Simulation summary

At the ωB97M-V/SMD//B3LYP-D4 with no outer waters level, [Mn(C6H4N3)(H2O)5]+ (solvent: water) (octahedral, sextet, ligand bound by 1 ring N; ligand, in any protonation state: benzotriazole) (remark: a structure keeps a stray imaginary mode) shows a q_IAO(Mn) of 1.46 e, an intrinsic atomic orbital charge on the benzotriazole ligand of -0.74 e, an average IAO charge per water ligand of 0.06 e, a charge of the most positive hydrogen atom in the intrinsic atomic orbital basis of 0.436 e and an electron spin population at the manganese centre of 4.80.
According to r2SCAN + a Boltzmann size-effect model, CrB-type NbB (space group Cmcm) ((001) top surface, current in that plane and perpendicular to [100], single crystal with fully diffuse surfaces) (remark: not checked against measurements; its bulk resistivity comes from a calculation that missed its lab check) has a film resistivity ρ at t = 5 nm, T = 295 K of 21.3 μΩ·cm, a film resistivity ρ at t = 10 nm, T = 295 K of 15.4 μΩ·cm and a film resistivity ρ at t = 20 nm, T = 295 K of 12.0 μΩ·cm.
According to LAK + defect scattering theory, a substitutional Mg dopant (MgW) in cubic W (space group Im-3m, cubic) (remark: spin-orbit coupling would change it) has a specific residual resistivity (dilute limit) of 12.5 μΩ cm per at.%.
According to rev-vdW-DF2, SiH3(NMe2) adsorbed on bare CoSi2(111), ending in a Si-Co-Si trilayer (not dissociated, surface concentration 0.91E14 cm-2) (remark: at best metastable, as a reacted form is lower in r2SCAN+rVV10) has a length of the shortest adsorbate-to-surface N-Si bond of 2.05 Å.
At the ωB97M-V/C-PCM//B3LYP-D4 level, Si–N bond cleavage in Si(NHSiH3)3-NH2 (a silicon nitride cluster model) by OH⁻ with N(CH3)4⁺ in aqueous solution (3 additional explicit water molecules, 1 M preassociated etchant, associative pathway) (remark: this method missed its lab check; the change with temperature is unreliable; ωB97M-V's Si-N barriers are far below those from measured etch rates) shows a lg(k/s⁻¹) per bond from Eyring theory at 80 °C and c(preassociated etchant) = 1 mol/L of 3.2.
According to r²SCAN, Cl at the Σ7 (321)[-111] symmetric tilt grain boundary in fcc Rh (substituting for Rh 0.5 Å from the boundary plane, one solute atom per 0.81 nm²) (remark: this method missed its lab check) has a segregation energy relative to a substitutional site in bulk Rh (negative = favorable segregation) of -1.33 eV.
According to ωB97M-V/SMD//B3LYP-D4, the transition state in the aqueous cleavage of the Si-O bond of Si(CH3)3-OSiH3 (a cluster model of a low-k organosilicate) by water (helped by H2PO4⁻) (3 further explicit waters, etchant at 1 mol/L, direct path with no adduct; at this point: Si-O forms, Si-O breaks and 4 H transfers) has a Si-O Wiberg bond order (bond to the leaving group) of 0.23, an IAO partial charge of the central Si of 1.50 e, a partial charge on the leaving oxygen from intrinsic atomic orbital analysis of -0.90 e and a forming-bond Si–O Wiberg index of 0.43.
At the HSE06 on r2SCAN geometries level, an O atom (neighbours Zn at 2.01 Å (which has 5 O), In at 2.08 Å (5 O), In at 2.16 Å (5 O), Ga at 2.16 Å (4 O); 2.57 Å from the defect) at an O vacancy holding one H (charge +1; as H on metal; the missing O was bonded to 1 In, 2 Ga and 1 Zn; nearest metals Ga at 1.9 Å, Zn at 2.1 Å, In at 2.3 Å, Ga at 2.5 Å and Ga at 2.9 Å) in amorphous InGaZnO4 (remark: such values missed their lab check; a learned potential made the glass) shows a ¹⁷O C_Q of -2.07 MHz and a quadrupole asymmetry parameter η of 0.06.
At the rev-vdW-DF2 level, the elementary step acac* + HCOOH* -> Hacac* + HCOO* on the Ir(211) surface (Hacac: acetylacetone (enol), acac: acetylacetonate) (remark: this method missed its lab check; the saddle is mainly another motion than the bond's breaking) shows an Ea relative to separately adsorbed reactants of 0.37 eV.
At the PBEsol ΔSCF on r2SCAN geometries level, an N atom (bonded to 6 Ta at 2.15 to 2.40 Å; 4.4 Å into the electrode from the electrode's outer plane) in a stack of non-crystalline HfO2 confined between the (001) faces of two TaN electrodes (remark: atoms' shifts narrowly missed their lab check; one small model of the interface) shows a N 1s XPS peak position in binding energy (EF = 0, calibrated to one measured peak) of 398.20 eV, a ΔEB(N 1s) relative to the mean line inside the electrode of 0.03 eV, a nitrogen 1s binding energy shift excluding final-state screening, measured from the average line inside the electrode of 0.03 eV and a final-state contribution to the N 1s core-level shift relative to the mean line inside the electrode of 0.00 eV.
At the optB88-vdW//rev-vdW-DF2 level, Al(acac)Cl2 adsorbed on Al/Sc-terminated Al3Sc(111) (acac: acetylacetonate) (remark: the same calculation in rev-vdW-DF2 missed its lab check on binding energies) shows a ΔG_ads (harmonic approximation, 200 °C, 10 Pa) of -0.57 eV, a ΔG_ads (harmonic approximation, 300 °C, 10 Pa) of -0.27 eV and a ΔG_ads (harmonic approximation, 400 °C, 10 Pa) of 0.04 eV.
At the r²SCAN level, an O atom (bonded to 1 In, 1 Ga and 1 Zn; 1.94 Å from the defect) at interstitial H (charge -1; as a hydroxyl; nearest metals Ga at 2.4 Å, Zn at 2.4 Å, Ga at 2.6 Å, In at 2.8 Å and Zn at 2.9 Å) in amorphous mixed oxide of indium, gallium and zinc in the atomic proportions 2:2:1 (remark: such values missed their lab check; a learned potential made the glass; it may ionize in a larger cell; metals trap two of the electrons, and in HSE06 such forms are almost never as stable as charge +1) shows a ¹⁷O C_Q of 4.26 MHz and a quadrupole asymmetry parameter η of 0.50.
According to ωB97X-D3(BJ), the transition-state structure for the Si(CH3)3(OB(OSiH3)2) + HCl channel of the gas-phase SiCl(CH3)3 + B(OH)(OSiH3)2 reaction (singlet path; second reactant: a molecular model of boron's hydroxyl; surface modeled: silica) has an absolute value of the imaginary frequency of 172 cm-1 and a net charge of the first reactant fragment from Hirshfeld population analysis of -0.13 e.
At the HSE level, interstitial H in amorphous In-Ga-Zn oxide (In:Ga:Zn = 4:1:1) (mean over 4 sites with 2 In around the site) (remark: a learned potential made the glass; not checked against measurements; in r2SCAN it would probably ionise first at some sites) shows an Ea,min of a single metal-to-metal H hop, q = -1 of 1.16 eV.
According to r2SCAN ΔSCF, an O atom (neighbours In at 2.15 Å (which has 5 O), In at 2.16 Å (4 O), In at 2.23 Å (5 O), In at 2.30 Å (7 O); 2.69 Å from the defect) at an O vacancy holding two H (charge 0; as two H on metals; the missing O was bonded to 4 In; nearest metals In at 2.1 Å, In at 2.4 Å, In at 2.7 Å, In at 2.8 Å and In at 3.5 Å) in In2O3 with an amorphous structure (remark: not checked against measurements; a learned potential made the glass; includes a lasting rearrangement of the glass) has an O 1s core-level shift (CLS) from the mean O binding energy in the pristine film of 0.25 eV.
At the transition-state theory on r2SCAN+rVV10 level, (benzene)(1,3-cyclohexadiene)ruthenium adsorbed on a full inhibitor layer of bis(dimethylamino)dimethylsilane (bound by SiMe2(NMe2)2 + H* → SiC4H12N* + C2H7N; 2.1 per nm²) on amorphous SiO2 with 4.1 OH per nm² (1.45 nm² cell, gas at 10 Pa) (remark: not checked against measurements; one patch of a glass that a learned potential made; the slab has a lower form; with estimated vibrations) shows a log₁₀ of the equilibrium fractional surface coverage of the undissociated molecule at 250 °C, reactions excluded of -7.5.
At the rev-vdW-DF2 level, SiCl2N(CH3)2(a) → SiClN(CH3)2(a) + Cl(a) on the Si-terminated (111) face of NiSi2 shows a Si-Cl separation at the saddle point for the dissociating bond of 2.49 Å, a rigid-slab imaginary frequency at the first-order saddle point, given as a positive number of 83 cm-1, a net atomic Bader charges summed over the adsorbate in the transition state of -0.62 e and a ZPVE correction to the forward barrier height of 0.00 eV.
According to r2SCAN+rVV10, wurtzite Zn0.833Mg0.167O, 180° domain wall, (21-30) wall plane (IDB* wall with one kink per 2.5 unit cells, moving by kink propagation, one random alloy configuration with 216 sites) (remark: not checked against measurements) has a domain wall energy per unit area of 200 mJ/m².
According to transition-state theory with Eckart tunneling on r2SCAN-D4//ωB97X-D3(BJ), the gas-phase ligand exchange AlCl3 + SiH(CH3)3 → AlHCl2 + SiCl(CH3)3 (remark: not checked against measurements) has a log₁₀[k∞(100 °C)/(cm³ molec⁻¹ s⁻¹)] of -19.4, a log₁₀[k∞(200 °C)/(cm³ molec⁻¹ s⁻¹)] of -18.3, a log₁₀[k∞(300 °C)/(cm³ molec⁻¹ s⁻¹)] of -17.6 and a log₁₀[k∞(400 °C)/(cm³ molec⁻¹ s⁻¹)] of -17.1.
According to a mean-field microkinetic model on rev-vdW-DF2 (worse than guessing on published processes), thermal ALD of Ni2Si on Ni-terminated δ-Ni2Si(100) (axes b < a < c) from Ni(Me-amd)2, then SiH3Cl (doses: 10 Pa for 2 s then 100 Pa for 10 s, with 5 s purges, Me-amd: N,N'-dimethylacetamidinate) (remark: this model missed its lab check; growth from the precursor alone may be false; the precursor already loosens a ligand as it lands; the model has no sink for the precursor's carbon, so any that stays limits growth; saturation is unsure, as dense layers rebuild the surface; by-products leave only because the model's crowding weakens their binding; unlimited, CVD-like growth from an endless supply of gas, off the film's composition, with solid C favoured) has a net areal density of Ni atoms added per cycle at 100 °C of 510 atoms/nm², a net areal density of Si atoms added per cycle at 100 °C of 5.3 atoms/nm², a net areal density of Ni atoms added per cycle at 200 °C of 160000 atoms/nm², a net areal density of Si atoms added per cycle at 200 °C of 160000 atoms/nm², a net areal density of Ni atoms added per cycle at 300 °C of 140000 atoms/nm² and a net areal density of Si atoms added per cycle at 300 °C of 290000 atoms/nm².
According to harmonic transition-state theory on r2SCAN+rVV10//rev-vdW-DF2, the reaction C2H4* + O* → CH2CH* + OH* on Mo(111) (remark: the same calculation in rev-vdW-DF2 missed its lab check on barriers) has a log₁₀(k1/s⁻¹), forward step, per site with θ = 1 for each adsorbed reactant, T = 200 °C of 1.4, a log₁₀(k1/s⁻¹), forward step, per site with θ = 1 for each adsorbed reactant, T = 300 °C of 3.4, a log₁₀(k1/s⁻¹), forward step, per site with θ = 1 for each adsorbed reactant, T = 400 °C of 4.8 and a lg(k_rev/s⁻¹) at 300 °C, site-normalised, unit coverages of 7.7.
At the RPBE level, S incorporated on the Si sublattice (SSi) in C54-Si2Ti (remark: not checked against measurements) shows an Ω_rel of -0.7 Å³, a biaxial strain coefficient of the formation energy, (001) plane, tensile strain positive of 2 meV/% and a strain coefficient of the formation energy for uniaxial stress along [100], tension positive of 3 meV/%.
According to rev-vdW-DF2, one ruthenium atom incorporated on the tantalum sublattice of TaSi2 at 1.2 Å below the silicon-terminated (10-12) face (remark: this method missed its lab check on pure metals) has a substitution energy of Ru for Ta relative to bulk Ru and bulk Ta of 0.07 eV and a segregation energy relative to the equivalent site 4.2 Å below the surface (negative if this site is favored) of -0.65 eV.
According to RPBE//r2SCAN+rVV10, the reaction Zr* + 4 F* + Hdmae(g) → Zr vacancy + ZrF3(dmae)(g) + HF(g) (dmae = 2-dimethylaminoethoxide) at a top Zr atom (originally bonded to 6 F) on β-ZrF4 (100) surface (1.54 nm² surface cell) (remark: r2SCAN+rVV10 missed its lab check on which materials etch) has an overall reaction energy per atom removed of 0.83 eV.
At the r²SCAN level, the F–N complex (FO–NO) in beta-Ga2O3 (charge 0, on the O site with 3 Ga at 1.84 to 1.94 Å and the O site with 4 Ga at 1.87 to 2.07 Å, atom: F with 3 Ga at 1.88 to 2.25 Å, part of the defect) shows a ground-state Bader charge of F of -0.79 e.
At the a mean-field microkinetic model on rev-vdW-DF2 (worse than guessing on published processes) level, ruthenium thermal ALD on the Ru(10-15) surface by alternating RuO4 and CH3OH pulses (doses: 10 Pa for 2 s then 100 Pa for 10 s, with 5 s purges) (remark: this model missed its lab check; every site acts as a step edge in the model; no growth of Ru, with solid RuO2 favoured; that may be false, as this functional puts deposition too far uphill) shows a net areal density of Ru atoms added per cycle at 200 °C of 0.00 atoms/nm² and a net areal density of Ru atoms added per cycle at 300 °C of 0.00 atoms/nm².
According to DFT-LDA, the tetragonal (P42/nmc) phase of ZrO2 doped with Sc on 12.5% of cation sites, with 3.12% of the O sites vacant for charge compensation (zero pressure, one Zr28Sc4O62 SQS) (remark: the same calculation in r2SCAN+rVV10 missed its lab check) has a ⟨ε^S⟩, static relative permittivity of 35.0, an ε_min^S (static, smallest principal value) of 23.1, a middle eigenvalue of the static dielectric tensor at fixed strain of 40.2 and a highest principal static relative permittivity at constant strain of 41.7.
According to PBE0-D3(BJ)//ωB97X-D3(BJ), dissociative ionization of gas-phase SiHFBrI by electron impact to give SiHFBr⁺ + I + 2e⁻ (remark: not checked against measurements) has a 0 K thermochemical limit for the reaction of 11.20 eV.
At the r2SCAN on PBEsol geometries level, randomly distributed N interstitials in tetragonal Al2Cu (space group I4/mcm, tetragonal) (2.9 defects per 100 lattice sites) shows an approximate relative contribution of copper to the PDOS at EF of 54 %, an approximate relative contribution of aluminum to the PDOS at EF of 43 % and an approximate relative contribution of nitrogen to the PDOS at EF of 3 %.
At the harmonic transition-state theory on RPBE//rev-vdW-DF2 level, the reaction SiCl2N(CH3)2* → N(CH3)2* + SiCl2* on Si-terminated PtSi(011) (axes b < a < c) shows a log10 of the forward rate coefficient in s⁻¹ at 200 °C of 4.3, a log10 of the forward rate coefficient in s⁻¹ at 300 °C of 5.9, a log10 of the forward rate coefficient in s⁻¹ at 400 °C of 7.0 and a lg(k_rev/s⁻¹) at 300 °C, site-normalised, unit coverages of 3.1.
At the GGA-PBEsol level, the band of the rock of NH2 bonded to Si (the higher in wavenumber of 2 such; one mode per cell) at the reacting site after the step N-H* + SiMe3(NMe2) → N-SiMe2(NMe2)* + CH4 on β-Si3N4(0001) with 6.0 NH2 and 6.0 NH per nm² (1.5 nm² cell) (remark: not checked against measurements; the product may have lower forms; rough, from few k-points) shows an infrared band strength per cell, summed over the two in-plane axes of 86 km/mol.
At the LAK on r2SCAN+rVV10 geometries level, As-doped 2H-MoSe2 (P63/mmc) with 1.56% of Se sites substituted (5.0×10²⁰ cm⁻³) (layered bulk, periodic dopants (q = 0), undoped r2SCAN+rVV10 cell, w/o SOC) (remark: the same calculation in HSE06 missed its lab check) shows a calculated energy gap change of the dopant-free host with an equal number of holes in a homogeneous neutralizing background of 0.002 eV.